DFT (r2SCAN) gives a (210) slab of zirconium palladium antimonide ZrPdSb (Pnma) a surface energy γ of 1.02 J/m².
DFT (r2SCAN) predicts that a (331) slab of erbium palladium oxide Er$_{2}$Pd$_{2}$O$_{7}$ (Fd-3m) (remark: may be polar) has a surface energy γ of 1.84 J/m².
DFT (r2SCAN) predicts that the (021) surface of Y2WN4 (Pnma) has a surface energy γ of 1.66 J/m².
DFT (r2SCAN) predicts that a (121) slab of niobium vanadium oxide Nb$_{9}$VO$_{25}$ (I-4) has a surface energy γ of 1.02 J/m².